Within RPBE ΔSCF on r2SCAN+rVV10 geometries, a C atom (in C2H6Al; bonded to 3 H and Al) of reacted AlHMe2 (split into C2H6Al (on Si and Ti) and H (on Si and Ti)) on clean C54-TiSi2(001) (0.64 nm⁻² coverage) (remark: its lab check passed, but had no case like this; the thin slab distorts; the surface is metastable, as it has a lower form; other products may be lower) is found to have a C 1s core-level binding energy relative to E_F (calibrated against one experimental peak) of 284.13 eV.
Within DFT-r2SCAN, an O atom (bonded to 3 In; 3.06 Å from the defect) at an O vacancy (charge +2; the missing O was bonded to 4 In; nearest metals In at 2.5 Å, In at 2.5 Å, In at 2.5 Å, In at 2.7 Å and In at 3.5 Å) in In2O3 in the amorphous phase (remark: such values missed their lab check; a learned potential made the glass) is found to have a C_Q(¹⁷O) of 5.70 MHz and an asymmetry parameter η of the electric field gradient tensor of 0.46.
the surface reaction AlF2_ads → AlF_ads + F_ads on single-crystal Pt(111) was studied in r2SCAN+rVV10//rev-vdW-DF2 (remark: the same calculation in rev-vdW-DF2 missed its lab check), where its forward activation barrier from the adsorbed reactant equals 1.56 eV.
Within r2SCAN+rVV10, a surface Si atom (bonded to O and 2 Si, and to Cl of the adsorbate; 1.5 Å below the adsorbate-free surface's top heavy atom) beside reacted SnCl4 (split into Cl3Sn (on Si) and Cl (on Si)) on (OH + H)/Si(100)-(2×1) (one pair per dimer, all OH on one side of the row) (0.85 nm⁻² coverage) (remark: the surface is metastable, as it has a lower form; other products may be lower) is found to have an internuclear distance of the silicon-oxygen bond of 1.65 Å, a Si-Si bond distance of 2.34 Å and a silicon–chlorine bond distance to the adsorbate of 2.08 Å.
Within r2SCAN-D4//ωB97X-D3(BJ), the gas-phase dissociative electron attachment e⁻ + Mo(CO)5(SMe2) → Mo(CO)4(SMe2)⁻ + CO (remark: not checked against measurements) is found to have a thermodynamic threshold (T = 0 K) of 0.23 eV.
Within DFT-r2SCAN, Ca on Ga's site next to P on N's site in wurtzite GaN (P63mc) (in its lowest form at each charge) (remark: the pair may not be bound; not checked against measurements) is found to have a (−1/0) thermodynamic transition level above the valence band edge of 0.64 eV, a dε(0/-1)/dP, referenced to the VBM of -1 meV/GPa and a pressure coefficient of the (0/-1) transition level relative to the conduction band, as depth below the CBM of 37 meV/GPa.
Within optB86b-vdW on r2SCAN geometries, Mo migration by the interstitial mechanism in IrSi (Pnma) (axes b < a < c) (remark: not checked against measurements) is found to have a migration energy along [010] of 1.53 eV, a migration barrier in all three dimensions of 1.69 eV and a solution energy at the highest saddle point, relative to bulk Mo of 4.39 eV.
Within optB88-vdW on rev-vdW-DF2 geometries, an ordered monolayer of the amine C4H11N (R-NH2 → RNH2*, R = butyl) on clean β-Mo2N (001) surface (remark: this kind of calculation missed its lab check; r2SCAN+rVV10's magnetism here may be an artefact) is found to have an energetically most favourable coverage on a per-molecule basis, of 3.69 and 5.54 of 3.69 molecules/nm².
a Si vacancy with added H near the interface of SiO2 on 4H-SiC(11-20) (2.3 Å on the 4H-SiC side of interface 1) was studied in DFT-HSE06 (remark: one site in one model), where its net spin magnetic moment in charge state -2 equals 1 μ_B, its nearest-neighbor distance of the H atom, to C, charge state -2 equals 1.103 Å, its IAO partial charge on H (charge state -2) equals 0.23 e and its maximum Hirshfeld spin moment on a single atom (C), charge state -2 equals 0.56 μ_B.
Ni on Ti's site in anatase TiO2 (I41/amd) (charge -2, spin 1, about D2d symmetry, nucleus: Ti with 6 O at 1.86 to 2.03 Å, 2.99 Å from the atom with the most spin, mean of 4 alike) was studied in r2SCAN on HSE06 geometries, where its Voronoi spin population of the atom equals 0.002 electrons.
Within HSE06 on r2SCAN geometries, an O atom (neighbours Ga at 1.85 Å (which has 4 O), Ga at 1.86 Å (5 O), In at 2.20 Å (4 O); 3.64 Å from the defect) at an O vacancy holding one H (charge 0; as H on metal; the missing O was bonded to 1 In and 3 Ga; nearest metals Ga at 1.4 Å, Ga at 2.2 Å, In at 2.3 Å, Ga at 2.7 Å and Ga at 3.3 Å) in amorphous In-Ga oxide (In:Ga = 1:2) (remark: a learned potential made the glass; it may ionize in a larger cell; this form is never the stable one in HSE06) is found to have a s contribution to the local spin moment in the PAW sphere of 0.009 electrons and a l = 1 projected spin population in the atom's PAW augmentation sphere of 0.033 electrons.
substitutional H at a site 3.0 Å below the Mo(100) surface (H in a side position in the vacancy, including vacancy formation) was studied in rev-vdW-DF2, where its height h of H above the top atoms of the bare surface equals -4.28 Å, its H offset from the lattice site equals 1.25 Å, its nearest-neighbor H–Mo distance equals 1.89 Å, its partial charge on H from Bader analysis equals -0.37 e and its maximum relaxation distance of any host atom equals 0.12 Å.
Within LC-ωPBE-D3(BJ)/SMD//B3LYP-D4 with no outer waters, the displacement of 2 H2O from aqueous [Fe(H2O)6]³⁺ by one C5H7NO4²⁻ ion to form [Fe(C5H8NO4)(OH)(H2O)3]⁺ (ligand, in any protonation state: L-glutamate) (remark: the same calculation in ωB97M-V/SMD missed its lab check; the method's mean absolute error on like measurements is 10.4 log units) is found to have a log10 of the complex formation constant at 25 °C of 36.0.
Within HSE06+D3(BJ), an O vacancy with added Cl near the interface of amorphous Al2O3 on monolayer MoS2 (1.5 Å into the amorphous Al2O3 from interface 1) (remark: one site in one model; includes a wider rearrangement of the stack; a lower structure may be missing; not checked against measurements) is found to have a binding energy (positive if bound) relative to a free Cl atom, Fermi level at the VBM of monolayer MoS2 of 2.22 eV, an energy to remove the bound Cl as a free atom, with E_F at mid-gap in monolayer MoS2 of 3.28 eV and an E_b relative to an isolated Cl atom (positive if bound), E_F at the conduction-band minimum of monolayer MoS2 of 4.34 eV.
Within DFT-HSE06, Ga on Si's site next to interstitial C in 4H-SiC (P63mc) (4H polytype, charge 0, spin 1/2, on the quasi-cubic site of Si, about Cs symmetry, nucleus: C with 4 Si at 1.88 to 1.91 Å, 2.72 Å from the atom with the most spin, mean of 2 alike) is found to have a ¹³C isotropic hyperfine parameter a_iso of 47.1 MHz, a b(¹³C) (where A∥ = a + 2b) of 4.37 MHz, a Voronoi spin population of the atom of 0.046 electrons, an atomic s spin population ρ_s (PAW sphere) of 0.007 electrons and a local p-channel spin population (PAW-sphere projection) of 0.024 electrons.
Within RPBE//rev-vdW-DF2, the reaction Ni(dmap)2(g) → Ni(s) + Hdmap(g) + CH3N(CH3)CH2C(CH3)O(g) (Hdmap: 1-dimethylamino-2-propanol, dmap: 1-dimethylamino-2-propoxide) (remark: this method missed its lab check, putting depositions too far uphill) is found to have a ΔE_elec of reaction of -0.57 eV, a reaction free energy ΔG(T = 200 °C, p_i = 1 bar for each gas) of -1.83 eV, a reaction free energy ΔG(T = 300 °C, p_i = 1 bar for each gas) of -2.08 eV and a reaction free energy ΔG(T = 400 °C, p_i = 1 bar for each gas) of -2.32 eV.
a freestanding (-111)-oriented monoclinic HfO2 (P21/c) thin film with a thickness of 6 cation layers (bare slab, 2 Sc_Hf + 1 V_O per 44 Å² cell, Sc in the 2nd cation layer) was studied in one-shot HSE06 on r2SCAN+rVV10 orbitals and geometries (remark: not checked against measurements; includes a move of the O vacancy to the surface; the k-mesh can miss a band edge), where its ionization energy (IE) on the side nearer the dopant atoms equals 6.87 eV, its electron affinity of the surface near the dopants equals 1.57 eV and its EA (far face) equals 2.29 eV.
gaseous IrO(OH) (name: hydroxooxoiridium) was studied in binary-encounter-Bethe (BEB) theory on G0W0 levels//ωB97X-D3(BJ) (remark: not checked against measurements), where its total electron impact ionisation cross-section at 10 eV equals 0.0717 Å², its total electron impact ionisation cross-section at 12 eV equals 0.634 Å², its total electron impact ionisation cross-section at 15 eV equals 1.67 Å², its total electron impact ionisation cross-section at 20 eV equals 3.69 Å², its total electron impact ionisation cross-section at 30 eV equals 6.45 Å² and its total electron impact ionisation cross-section at 50 eV equals 8.82 Å².
The reaction H2(g) + Cl* → H* + HCl(g) (exchange with a surface group; the molecule's H atom bonds to the surface group's Cl atom, and the rest of the molecule stays on the surface) at a surface In atom on otherwise clean InSb(110) (a neighbouring Sb bears H, 1.80 nm² cell) was studied in transition-state theory on RPBE//r2SCAN+rVV10 (remark: not checked against measurements), where its log10(rate/s⁻¹) per free site from the gas at 1 Torr, 300 °C equals -6.0, its log10(rate/s⁻¹) per free site from the gas at 1 Torr, 400 °C equals -4.5 and its log10(rate/s⁻¹) per free site from the gas at 1 Torr, 500 °C equals -3.4.
Within HSE06 on r2SCAN geometries, an In atom (bonded to 6 O; to 5 O without the defect; 3.91 Å from the defect) at an O vacancy holding one H (charge +1; as H on metal; the missing O was bonded to 2 In and 2 Zn; nearest metals In at 1.9 Å, Zn at 2.0 Å, Zn at 2.4 Å, In at 2.6 Å and Ga at 3.5 Å) in amorphous phase of In-Ga-Zn-O with 5:1:3 cation stoichiometry (remark: such values missed their lab check, which had only other elements; a learned potential made the glass) is found to have a ¹¹⁵In NMR quadrupolar coupling parameter C_Q of 415 MHz.
Within HSE06 on r2SCAN geometries, an O atom (of a hydroxyl; neighbours Ga at 1.85 Å (which has 4 O), Zn at 2.00 Å (4 O); H at 0.974 Å; 0.97 Å from the defect) at interstitial H (charge +1; as a hydroxyl; nearest metals Ga at 2.4 Å, Zn at 2.5 Å, Ga at 3.2 Å, Ga at 3.3 Å and In at 3.4 Å) in non-crystalline InGaZnO4 formed by cooling at 270 kelvin per picosecond (remark: such values missed their lab check; a learned potential made the glass) is found to have a C_Q(¹⁷O) of -6.37 MHz and an asymmetry parameter η of the electric field gradient tensor of 0.58.
An In atom (bonded to 5 O; to 6 O without the defect; 3.49 Å from the defect) at interstitial H (charge -1; as a hydroxyl; nearest metals Zn at 2.4 Å, Ga at 2.6 Å, Zn at 2.6 Å, Ga at 2.7 Å and Zn at 2.8 Å) in amorphous phase of In-Ga-Zn-O with 1:1:4 cation stoichiometry was studied in DFT-r2SCAN (remark: such values missed their lab check, which had only other elements; a learned potential made the glass; the structure isn't a minimum in HSE06; it may ionize in a larger cell; metals trap two of the electrons, and in HSE06 such forms are almost never as stable as charge +1; includes a lasting rearrangement of the glass), where its ¹¹⁵In NMR quadrupolar coupling parameter C_Q equals 386 MHz and its asymmetry parameter η of the electric field gradient tensor equals 0.54.
Within B3LYP-D4/C-PCM, the intermediate in the aqueous oxidation of the Si-Ge bond of SiH(GeH3)2-GeH3 (a cluster model of SiGe) by H2O2 with HF (3 further explicit waters, etchant at 1 mol/L, its parts already together, multistep oxidation; at this point: adduct) is found to have a Si–Ge_LG distance (LG: leaving group) of 2.414 Å, a length of the new Si-O bond of 1.856 Å and an angle between the newly bound group and the leaving group at the reaction center of 84 degrees.
AlH2Cl* dissociating to AlH2* + Cl* on Al/Cu-terminated η2-CuAl(001) (b < c < a) was studied in r2SCAN+rVV10//rev-vdW-DF2 (remark: this method puts whole depositions too far uphill), where its reaction energy with each species adsorbed separately equals 0.09 eV.
An As atom (bonded to 3 H, and to Hf of the surface) of intact adsorbed AsH3 on HfO2(-111) (monoclinic, clean surface) (0.76 nm⁻² coverage) was studied in PBEsol ΔSCF on r2SCAN+rVV10 geometries (remark: its lab check passed, but had no case like this; its calibration, in a metal, may not carry over), where its As 3d5/2 core-level binding energy (CLBE, from the surface's pre-adsorption vacuum level, aligned to one measured peak) equals 48.44 eV.
A Zn atom (bonded to 4 O; 3.60 Å from the defect) at an O vacancy (charge 0; the missing O was bonded to 2 Ga and 1 Zn; nearest metals Ga at 1.3 Å, Ga at 1.5 Å, Zn at 2.6 Å, Zn at 3.1 Å and Zn at 3.1 Å) in Ga-Zn-O in the amorphous phase (Ga:Zn at. ratio 1:5) was studied in DFT-r2SCAN (remark: not checked against measurements; a learned potential made the glass; with the core hole its sign may differ), where its initial-state Zn 1s core-level shift (CLS) from the mean Zn binding energy in the defect-free film equals -0.21 eV and its Zn 1s binding energy shift in the initial-state approximation, relative to the same atom without the defect equals -0.04 eV.
Within HSE06 on r2SCAN+rVV10 geometries, non-polar orthorhombic (Pbcn) Hf0.5Zr0.5O2 with Se on 1.56% of the anion sites (zero pressure, one Hf16Zr16O63Se SQS) (remark: not checked against measurements) is found to have a relative energy (polar Pca2_1 phase = 0) of -1.1 meV per formula unit.
the reaction SiH2I2* → SiHI2* + H* on Si-terminated Mo3Si(110) precovered with 7.4 Br per nm² (1.35 nm² cell) was studied in optB88-vdW//rev-vdW-DF2 (remark: not checked against measurements; the layer rearranges into a higher form than its reference, and a lower one may exist; an adsorbed state may be short-lived), where its reaction energy with each species adsorbed separately equals 0.90 eV.
Within ωB97M-V//ωB97X-D3(BJ), the gas-phase dissociative ionization e⁻ + WCl4(OiPr)2 → WCl4(OiPr) + OiPr⁺ (rearranged) + 2 e⁻ (remark: not checked against measurements) is found to have a thermodynamic threshold (T = 0 K) of 8.36 eV.
C grain boundary diffusion along the Σ9 (114)[1-10] symmetric tilt boundary in fcc Rh was studied in DFT-r2SCAN (remark: this method missed its lab check), where its segregation energy relative to the most stable site in bulk Rh (negative = favourable) equals -0.55 eV.
the reaction Al(N(CH3)2)2(iPr-amd)* → Al(N(CH3)2)2* + iPr-amd* on Al-terminated Ni2Al3(10-11) (iPr-amd: N,N'-diisopropylacetamidinate) was studied in RPBE//rev-vdW-DF2, where its forward activation barrier from the adsorbed reactant equals 1.51 eV and its transition-state level on the energy profile, with the gas-phase reactant as zero equals 1.28 eV.
An N atom (bonded to 3 Si, and to Ge of the surface) of intact adsorbed trisilylamine on clean (100) surface of germanium with p(2×2) ordering of buckled dimers (0.78 nm⁻² coverage) was studied in r2SCAN on r2SCAN+rVV10 geometries (remark: at best metastable, as a reacted form is lower), where its ground-state Bader charge of N equals -2.23 e, its Bader charge on N in the core-hole state, including the charge of the hole equals -1.74 e and its adsorbate's uptake of Bader electrons in response to core ionisation (overstates the charge transfer) equals 0.32.